Computed values

crystal & space group & theory & result \\
\hline
hexagonal Pt5Pr & P6/mmm & r2SCAN & minimum Pt–Pt interatomic distance 2.70 Å; nearest-neighbour bond length d(Pr–Pt) 3.11 Å \\
trigonal ZnNa2Cs3F9 & P-3m1 & r2SCAN & nearest-neighbour bond length d(Zn–F) 1.94 Å; nearest-neighbour bond length d(Na–F) 2.25 Å; nearest-neighbour bond length d(Cs–F) 3.05 Å \\
trigonal Ca9Ge3N2 & P-3m1 & r2SCAN & nearest-neighbour bond length d(Ca–N) 2.29 Å; nearest-neighbour bond length d(Ca–Ge) 3.38 Å \\
monoclinic Fe11YSi & C2/m & r2SCAN & minimum Fe–Fe interatomic distance 2.38 Å; nearest-neighbour bond length d(Fe–Si) 2.39 Å; nearest-neighbour bond length d(Y–Fe) 3.03 Å \\
orthorhombic NbLa2BaN4 & Cmcm & r2SCAN & nearest-neighbour bond length d(Nb–N) 1.90 Å; nearest-neighbour bond length d(La–N) 2.51 Å; nearest-neighbour bond length d(Ba–N) 3.03 Å \\
Ca4Pd2N & I4/mmm & r2SCAN & nearest-neighbour bond length d(Ca–N) 2.36 Å; nearest-neighbour bond length d(Ca–Pd) 2.89 Å \\
monoclinic ULiK2Te4 & P2/m & r²SCAN+rVV10 & nearest-neighbour bond length d(U–Te) 2.92 Å; nearest-neighbour bond length d(Li–Te) 3.02 Å; nearest-neighbour bond length d(K–Te) 3.44 Å \\
trigonal Ce2CN4 & P-3m1 & r2SCAN & nearest-neighbour bond length d(C–N) 1.23 Å; nearest-neighbour bond length d(Ce–N) 2.29 Å \\
cubic PuAcRb2O6 & Fm-3m & r2SCAN & nearest-neighbour bond length d(Pu–O) 2.01 Å; nearest-neighbour bond length d(Ac–O) 2.47 Å; nearest-neighbour bond length d(Rb–O) 3.17 Å \\
triclinic ScSeO4H & P-1 & r2SCAN & nearest-neighbour bond length d(H–O) 0.97 Å; nearest-neighbour bond length d(Se–O) 1.67 Å; nearest-neighbour bond length d(Sc–O) 2.05 Å \\
TiCo4Ga5 & P4/mmm & r2SCAN & nearest-neighbour bond length d(Co–Ga) 2.47 Å; nearest-neighbour bond length d(Ti–Ga) 2.77 Å \\
orthorhombic NiTi7C5 & Cmcm & r2SCAN & nearest-neighbour bond length d(Ti–C) 2.06 Å; nearest-neighbour bond length d(Ti–Ni) 2.36 Å \\
orthorhombic Ca5SrBa6 & Cmmm & r2SCAN & nearest-neighbour bond length d(Ba–Ca) 4.12 Å; nearest-neighbour bond length d(Ba–Sr) 4.19 Å \\
HfCrGe & P-62m & r2SCAN & nearest-neighbour bond length d(Cr–Ge) 2.49 Å; nearest-neighbour bond length d(Hf–Ge) 2.76 Å \\
trigonal Hg2LiRb3F9 & P-3m1 & r2SCAN & nearest-neighbour bond length d(Li–F) 2.06 Å; nearest-neighbour bond length d(Hg–F) 2.19 Å; nearest-neighbour bond length d(Rb–F) 3.01 Å \\
orthorhombic GaCuPt14 & Amm2 & r2SCAN & nearest-neighbour bond length d(Pt–Ga) 2.68 Å; nearest-neighbour bond length d(Pt–Cu) 2.69 Å; minimum Pt–Pt interatomic distance 2.73 Å \\
cubic PaLuRa2O6 & Fm-3m & r2SCAN & nearest-neighbour bond length d(Pa–O) 2.18 Å; nearest-neighbour bond length d(Lu–O) 2.21 Å; nearest-neighbour bond length d(Ra–O) 3.11 Å \\
trigonal Al8Zr3Hf & P3m1 & r2SCAN & minimum Al–Al interatomic distance 2.57 Å; nearest-neighbour bond length d(Hf–Al) 3.09 Å; nearest-neighbour bond length d(Zr–Al) 3.09 Å \\
hexagonal Ni3MnZr2 & P6_3/mmc & r2SCAN & minimum Ni–Ni interatomic distance 2.46 Å; nearest-neighbour bond length d(Mn–Ni) 2.48 Å; nearest-neighbour bond length d(Zr–Ni) 2.87 Å \\
tetragonal PdLiK2F6 & I4/mmm & r2SCAN & nearest-neighbour bond length d(Li–F) 1.96 Å; nearest-neighbour bond length d(Pd–F) 1.96 Å; nearest-neighbour bond length d(K–F) 2.84 Å \\
orthorhombic AmCuFrS3 & Cmcm & r²SCAN+rVV10 & nearest-neighbour bond length d(Cu–S) 2.27 Å; nearest-neighbour bond length d(Am–S) 2.69 Å; nearest-neighbour bond length d(Fr–S) 3.56 Å \\
MgZr5Zn6 & Immm & r2SCAN & nearest-neighbour bond length d(Zr–Zn) 2.82 Å; nearest-neighbour bond length d(Mg–Zn) 2.83 Å \\
La4IrS3 & Cmmm & r²SCAN+rVV10 & nearest-neighbour bond length d(La–Ir) 2.84 Å; nearest-neighbour bond length d(La–S) 2.94 Å \\
rhombohedral Pt2ScSr & R-3m & r2SCAN & nearest-neighbour bond length d(Sc–Pt) 2.69 Å; nearest-neighbour bond length d(Sr–Pt) 3.29 Å \\
tetragonal Sn4ZnAg3Ca2 & P-4m2 & r2SCAN & nearest-neighbour bond length d(Ag–Sn) 2.67 Å; nearest-neighbour bond length d(Zn–Sn) 2.76 Å; nearest-neighbour bond length d(Ca–Sn) 3.36 Å \\
triclinic CrP4O12 & P-1 & r²SCAN+U & nearest-neighbour bond length d(P–O) 1.45 Å; nearest-neighbour bond length d(Cr–O) 1.87 Å \\
hexagonal Rb2Cs4SbAs & P-6m2 & r²SCAN+rVV10 & nearest-neighbour bond length d(Rb–As) 3.59 Å; nearest-neighbour bond length d(Rb–Sb) 3.59 Å; minimum Cs–Cs interatomic distance 3.74 Å; nearest-neighbour bond length d(Cs–As) 3.78 Å \\
CaGeSiO5 & C2/c & r2SCAN & nearest-neighbour bond length d(Si–O) 1.63 Å; nearest-neighbour bond length d(Ge–O) 1.80 Å; nearest-neighbour bond length d(Ca–O) 2.25 Å \\
monoclinic RhNiLa2 & P2_1/m & r2SCAN & nearest-neighbour bond length d(Ni–Rh) 2.79 Å; nearest-neighbour bond length d(La–Rh) 2.91 Å \\
monoclinic Fe3Ba8N8 & C2/m & r2SCAN & nearest-neighbour bond length d(Fe–N) 1.71 Å; nearest-neighbour bond length d(Ba–N) 2.59 Å \\
Ag2ScInSe4 & I-4 & r²SCAN+rVV10 & nearest-neighbour bond length d(Sc–Se) 2.57 Å; nearest-neighbour bond length d(In–Se) 2.59 Å; nearest-neighbour bond length d(Ag–Se) 2.64 Å \\
Ac3MoO6Cl3 & P63/m & r2SCAN & nearest-neighbour bond length d(Mo–O) 1.93 Å; nearest-neighbour bond length d(Ac–O) 2.52 Å; nearest-neighbour bond length d(Ac–Cl) 3.05 Å \\